| crystal | case | functional | remark | thermodynamic transition level ε(+1/0) relative to the valence band maximum of amorphous HfO2 [eV] | thermodynamic transition level ε(0/-1) relative to the valence band maximum of amorphous HfO2 [eV] |
|---|---|---|---|---|---|
| an O vacancy with added H and F near the interface of amorphous HfO2 on amorphous SiO2 | 0.3 Å into the amorphous HfO2 from interface 1 | TASK | one site in one model; a metastable level in HSE06; the glass itself may hold the carrier; the same calculation in HSE06 missed its lab check | 0.77 | 4.97 |